DFT results

Within DFT-PBEsol, Pd9AuSn2 (space group P-3m1) is found to have an average DOS within approximately ±0.4 eV of the Fermi level of 0.518 states/eV per atom.
Ir3Pd5 (space group C2/c) was studied in vdW-DF2, where its average DOS within approximately ±0.4 eV of the Fermi level equals 1.716 states/eV per atom and its relative energy vs. the P4/mmm polymorph equals 4.33 meV per atom.
HfZrV6N8 (space group Fmmm) was studied in OFR2, where its average DOS within approximately ±0.4 eV of the Fermi level equals 0.787 states/eV per atom.
TaVO4 (space group Pmn2_1) was studied in DFT-PBEsol, where its average DOS within approximately ±0.4 eV of the Fermi level equals 0.409 states/eV per atom, its spin polarization near EF equals 67.10 % and its highest spin magnetic moment among all atomic sites equals 1.720 μB.
Within hybrid DFT (HSE06), CoCu6Al7 (space group P2/m) ((001) in-plane biaxial strain of +1.5%, no out-of-plane cell relaxation) (remark: doubtful: the k-mesh, or the interpolation on it, may be too coarse) is found to have an average DOS within approximately ±0.4 eV of the Fermi level of 0.193 states/eV per atom.
Within r2SCAN+SOC, Nb2Mo5W5 (space group P2/c) is found to have an average DOS within approximately ±0.4 eV of the Fermi level of 0.450 states/eV per atom.
Within r2SCAN+D4, simple hexagonal Si (space group P6/mmm) (started as Cmcm) is found to have an average DOS within approximately ±0.4 eV of the Fermi level of 0.364 states/eV per atom and a relative energy vs. the P6/mmm polymorph of 2.30 meV per atom.
Within DFT (r2SCAN), Ti3Co2Ni (space group C2/c) (-0.75% [001] uniaxial strain) is found to have an average DOS within approximately ±0.4 eV of the Fermi level of 0.611 states/eV per atom, an elastic strain energy of 0.610 meV per atom and a uniaxial stress (+ tensile, − compressive) of -1.677 GPa.
Within MS0, LaY3Si4 (space group Cm) (Cm configuration, 44% heteroatomic pairs) is found to have an average DOS within approximately ±0.4 eV of the Fermi level of 0.573 states/eV per atom.
Within TASK, Nb7Ni (space group R-3m) is found to have an average DOS within approximately ±0.4 eV of the Fermi level of 0.882 states/eV per atom.
Within v2-sregTM, RuFeCoGa (space group P4_2/mmc) is found to have an average DOS within approximately ±0.4 eV of the Fermi level of 0.628 states/eV per atom, a spin polarization near EF of 14.25 % and a highest spin magnetic moment among all atomic sites of 2.775 μB.
Within DFT (LDA), HfMo3Se2Te6 (space group P3m1) is found to have an average DOS within approximately ±0.4 eV of the Fermi level of 0.265 states/eV per atom.
CuAsN2 (space group C2) was studied in DFT-PBEsol, where its average DOS within approximately ±0.4 eV of the Fermi level equals 0.422 states/eV per atom and its total-energy difference E − E(ordered I-42d) equals 123.4 meV per atom.
La2IrIn8 (space group P4/mmm) (+2% uniaxial strain along [110]) was studied in r2SCAN+rVV10, where its average DOS within approximately ±0.4 eV of the Fermi level equals 0.386 states/eV per atom.
Zr4Cu3Ni5Sn4 (space group P-43m) (in the Zr4Ni5Ag3Sn4 lattice) was studied in hybrid DFT (HSE06), where its average DOS within approximately ±0.4 eV of the Fermi level equals 0.261 states/eV per atom.
Cu4Co8Sn3Si (space group R-3m) (under 8 GPa pressure) was studied in DFT (r2SCAN), where its average DOS within approximately ±0.4 eV of the Fermi level equals 0.891 states/eV per atom, its spin polarization near EF equals -48.84 % and its highest spin magnetic moment among all atomic sites equals 1.028 μB.